First-principles data

Zr$_{2}$In(001) surface in C2/m, 6.9 Å film by PET-MAD-S 1.6 (machine-learned potential) → surface formation energy 1.5 J m⁻²
V2In in I4/mmm, (110) surface, 6.7 Å film by DFT (r2SCAN) → DOS within ~0.2 eV of E$_{F}$ 1.090 states/eV per atom
orthorhombic strontium copper cobalt fluoride (SrCuCo₂F₈) in Cmmm, (010) surface, d_slab = 10.8 Å by LDA (VWN) (remark: doubtful: it includes the strain energy of another functional's geometry) → surface formation energy 0.4 J m⁻²
Ca$_{3}$ZnTa$_{4}$N$_{4}$O$_{8}$ in P$\bar{4}$2m by hybrid DFT (HSE06) → calculated VBM–CBM gap 2.4 eV
Sc2GaAl5N8 in Cm, neutral N vacancy (next to 3 Al and 1 Sc), 32-atom cell by DFT (r2SCAN) → average outward displacement of the defect's nearest neighbors -0.019 Å, greatest distance moved by any host atom 0.146 Å
Ag6InGa8 in R-3, neutral In-on-Ga antisite (10-fold site), 30-atom cell by DFT (r2SCAN) (remark: doubtful) → DOS within ~0.4 eV of E$_{F}$ 0.262 states/eV per atom
Cu$_{2}$RuPtZn in C2 by DFT (r2SCAN) → DOS within ~0.4 eV of E$_{F}$ 0.826 states/eV per atom, Cu$_{3}$PtZn–Ru$_{3}$PtZn mixing energy (C2/c endmembers as reference) 134.5 meV atom⁻¹
ScPdSn in P$\bar{6}$2c, neutral Sn vacancy (VSn), 36-atom cell, from the pure elements by DFT (PBEsol) → ΔE$_{f}$ 2.7 eV